DFT results

We ran LAK on r2SCAN geometries on an In atom (neighbours O at 2.07, 2.13, 2.17, 2.19 and 2.22 Å; nearest metal Zn at 3.06 Å; 4.19 Å from the defect) at an O vacancy (charge +1; the missing O was bonded to 1 In and 3 Zn; nearest metals Zn at 2.0 Å, In at 2.1 Å, Zn at 2.2 Å, Zn at 2.5 Å and Zn at 3.4 Å) in InGaZnO$_4$ in the amorphous phase (remark: not checked against measurements; a learned potential made the glass; it may ionize in a larger cell; the isotropic part lacks core polarization; this form is never the stable one in HSE06) and found that its isotropic ¹¹⁵In hyperfine coupling is 97.0 MHz, its principal ¹¹⁵In hyperfine value (smallest in size) is 96.0 MHz, its principal ¹¹⁵In hyperfine value (middle in size) is 97.0 MHz and its principal ¹¹⁵In hyperfine value (largest in size) is 99.0 MHz.